Simulation summary

- Co4InSn4Pb3 (Amm2): PBEsol cell volume per atom 18.6 A^3/atom
- rhombohedral RbPdF₆ (No. 166), (11-20) slab, film 11.6 angstroms in thickness: PBEsol DOS near EF (about ±0.2 eV) 1.521 states/eV per atom